Relaxed structures from a DFT study of the reaction NH3(g) → NH2* + H* (dissociative adsorption; NH2 goes to the Ga atom and H to the N atom) at two bonded surface atoms (bare Ga and bare N) on clean GaN(10-10), strained by +1.5% in its plane

They can include metastable forms and reference structures, such as a clean host or a free molecule. Learned potentials proposed many of the starting structures, and made any amorphous part.

A slab (Ga48H19N49), relaxed in r2SCAN+rVV10 with the first 48 atoms held:
116
Lattice="12.8982 0 0 0 10.5034 0 0 0 22.5" pbc="T T F"
H 0 4.724 6
H 3.225 4.724 6
H 6.449 4.724 6
H 9.674 4.724 6
H 0 9.976 6
H 3.225 9.976 6
H 6.449 9.976 6
H 9.674 9.976 6
H 0 2.318 6.527
H 3.225 2.318 6.527
H 6.449 2.318 6.527
H 9.674 2.318 6.527
H 0 7.569 6.527
H 3.225 7.569 6.527
H 6.449 7.569 6.527
H 9.674 7.569 6.527
Ga 0 0 7.479
Ga 3.225 0 7.479
Ga 6.449 0 7.479
Ga 9.674 0 7.479
N 0 1.978 7.479
N 3.225 1.978 7.479
N 6.449 1.978 7.479
N 9.674 1.978 7.479
Ga 0 5.252 7.479
Ga 3.225 5.252 7.479
Ga 6.449 5.252 7.479
Ga 9.674 5.252 7.479
N 0 7.23 7.479
N 3.225 7.23 7.479
N 6.449 7.23 7.479
N 9.674 7.23 7.479
Ga 1.612 2.626 8.386
Ga 4.837 2.626 8.386
Ga 8.061 2.626 8.386
Ga 11.286 2.626 8.386
N 1.612 4.604 8.386
N 4.837 4.604 8.386
N 8.061 4.604 8.386
N 11.286 4.604 8.386
Ga 1.612 7.878 8.386
Ga 4.837 7.878 8.386
Ga 8.061 7.878 8.386
Ga 11.286 7.878 8.386
N 1.612 9.856 8.386
N 4.837 9.856 8.386
N 8.061 9.856 8.386
N 11.286 9.856 8.386
N 1.612 1.948 10.209
N 4.837 1.948 10.207
N 8.062 1.948 10.209
N 11.286 1.95 10.21
Ga 1.612 5.22 10.225
Ga 4.837 5.22 10.221
Ga 8.061 5.22 10.225
Ga 11.286 5.214 10.228
N 1.618 7.204 10.209
N 4.837 7.201 10.206
N 8.055 7.204 10.209
N 11.286 7.2 10.207
Ga 1.616 10.461 10.23
Ga 4.837 10.462 10.228
Ga 8.057 10.461 10.23
Ga 11.286 10.465 10.228
Ga 0.001 2.633 11.068
Ga 3.225 2.625 11.067
Ga 6.448 2.625 11.067
Ga 9.673 2.633 11.068
N 0.002 4.586 11.119
N 3.229 4.58 11.114
N 6.445 4.58 11.114
N 9.671 4.586 11.119
Ga 0.003 7.883 11.063
Ga 3.24 7.886 11.093
Ga 6.434 7.886 11.093
Ga 9.671 7.883 11.063
N 0 9.837 11.117
N 3.227 9.84 11.119
N 6.447 9.84 11.119
N 9.674 9.837 11.117
N 0.002 1.93 12.967
N 3.23 1.932 12.969
N 6.443 1.932 12.969
N 9.672 1.93 12.967
Ga 0 5.212 13.042
Ga 3.214 5.223 13.01
Ga 6.459 5.223 13.01
Ga 9.674 5.212 13.042
N 3.227 7.186 12.958
N 6.447 7.186 12.958
N 9.678 7.18 12.962
N 12.894 7.18 12.961
Ga 3.25 10.447 13.048
Ga 6.424 10.447 13.048
Ga 0.004 10.461 13.041
Ga 9.669 10.462 13.041
Ga 1.615 8.019 13.538
Ga 8.058 8.02 13.538
Ga 1.616 2.77 13.559
Ga 4.837 2.775 13.564
Ga 8.058 2.769 13.559
Ga 11.286 2.768 13.56
Ga 11.286 8.025 13.555
N 1.618 4.571 13.807
N 4.837 4.587 13.828
N 8.056 4.571 13.807
N 11.286 4.567 13.803
Ga 4.837 7.965 13.774
N 1.617 9.817 13.796
N 4.837 9.814 13.833
N 8.056 9.818 13.796
N 11.286 9.823 13.8
H 4.837 5.917 15.215
N 4.838 6.913 15.536
H 4.021 7.079 16.114
H 5.659 7.077 16.109

A slab (Ga48H19N49), relaxed in r2SCAN+rVV10 with the first 48 atoms held:
116
Lattice="12.8982 0 0 0 10.5034 0 0 0 22.5" pbc="T T F"
H 0 4.724 6
H 3.225 4.724 6
H 6.449 4.724 6
H 9.674 4.724 6
H 0 9.976 6
H 3.225 9.976 6
H 6.449 9.976 6
H 9.674 9.976 6
H 0 2.318 6.527
H 3.225 2.318 6.527
H 6.449 2.318 6.527
H 9.674 2.318 6.527
H 0 7.569 6.527
H 3.225 7.569 6.527
H 6.449 7.569 6.527
H 9.674 7.569 6.527
Ga 0 0 7.479
Ga 3.225 0 7.479
Ga 6.449 0 7.479
Ga 9.674 0 7.479
N 0 1.978 7.479
N 3.225 1.978 7.479
N 6.449 1.978 7.479
N 9.674 1.978 7.479
Ga 0 5.252 7.479
Ga 3.225 5.252 7.479
Ga 6.449 5.252 7.479
Ga 9.674 5.252 7.479
N 0 7.23 7.479
N 3.225 7.23 7.479
N 6.449 7.23 7.479
N 9.674 7.23 7.479
Ga 1.612 2.626 8.386
Ga 4.837 2.626 8.386
Ga 8.061 2.626 8.386
Ga 11.286 2.626 8.386
N 1.612 4.604 8.386
N 4.837 4.604 8.386
N 8.061 4.604 8.386
N 11.286 4.604 8.386
Ga 1.612 7.878 8.386
Ga 4.837 7.878 8.386
Ga 8.061 7.878 8.386
Ga 11.286 7.878 8.386
N 1.612 9.856 8.386
N 4.837 9.856 8.386
N 8.061 9.856 8.386
N 11.286 9.856 8.386
N 4.837 1.949 10.206
N 11.286 1.949 10.207
N 1.619 1.953 10.209
N 8.055 1.953 10.209
Ga 1.616 5.21 10.23
Ga 4.837 5.21 10.228
Ga 8.057 5.21 10.23
Ga 11.286 5.213 10.228
N 1.612 7.2 10.209
N 4.837 7.2 10.207
N 8.061 7.2 10.209
N 11.286 7.202 10.21
Ga 1.612 10.472 10.225
Ga 4.837 10.472 10.221
Ga 8.061 10.472 10.225
Ga 11.286 10.466 10.228
Ga 0.003 2.632 11.063
Ga 3.24 2.634 11.093
Ga 6.434 2.634 11.093
Ga 9.671 2.631 11.063
N 0 4.586 11.117
N 3.227 4.589 11.119
N 6.447 4.589 11.119
N 9.673 4.586 11.117
Ga 0.001 7.885 11.068
Ga 3.225 7.877 11.067
Ga 6.448 7.877 11.067
Ga 9.673 7.885 11.068
N 0.002 9.838 11.119
N 3.228 9.832 11.114
N 6.445 9.832 11.114
N 9.671 9.838 11.119
N 3.227 1.935 12.958
N 6.447 1.935 12.958
N 9.678 1.929 12.961
N 12.894 1.929 12.962
Ga 0.004 5.21 13.041
Ga 3.25 5.196 13.048
Ga 6.423 5.196 13.048
Ga 9.669 5.21 13.041
N 0.002 7.182 12.967
N 3.23 7.184 12.969
N 6.443 7.184 12.969
N 9.672 7.182 12.967
Ga 0 10.464 13.042
Ga 3.214 10.475 13.01
Ga 6.459 10.475 13.01
Ga 9.674 10.464 13.042
Ga 1.616 2.768 13.538
Ga 8.059 2.768 13.537
Ga 11.286 2.773 13.555
Ga 1.616 8.021 13.559
Ga 4.837 8.028 13.564
Ga 8.058 8.022 13.558
Ga 11.286 8.02 13.56
Ga 4.837 2.713 13.774
N 1.617 4.566 13.796
N 4.837 4.563 13.834
N 8.056 4.566 13.796
N 11.286 4.572 13.799
N 1.617 9.823 13.806
N 4.837 9.84 13.827
N 8.056 9.823 13.807
N 11.286 9.819 13.803
H 4.831 0.664 15.214
N 4.841 1.661 15.535
H 4.03 1.833 16.12
H 5.668 1.817 16.103
